Calculated properties

niobium monoselenide (P-6m2, hexagonal) by PET-OMat-S (machine-learned potential) -> heat of formation -0.54 eV/atom
Y₃ZnN (P4/mmm, tetragonal) by DFT-r2SCAN -> density of states N(E) averaged over approximately E_F ± 0.4 eV 0.796 states/eV per atom